compound; space group; functional; result
NaIrS2; P-3m1, No. 164; vdW-DF-cx; mean atomic volume 18 A^3/atom
V2TiMoS8; Pmm2; rVV10; bulk modulus B 53 GPa
Ti5P6; Cmmm, No. 65; MACE-MPA-0 (machine-learned potential); E_f -0.9 eV atom⁻¹
Rh5Co7; P3m1, No. 156; r2SCAN; "N(E) within ~0.4 eV of EF 0.826 states/eV per atom; spin polarization ratio near the Fermi energy -41.55 %; largest local magnetic moment (spin contribution) 2.201 μB"